## [TiF(H$_2$O)$_5$]²⁺(aq), octahedral coordination, spin doublet
B3LYP-D4/C-PCM with no outer waters results
Ti–F bond distance: 1.812 angstrom
shortest Ti–O(aqua) bond length: 2.083 angstrom
longest Ti–OH2 bond length: 2.166 angstrom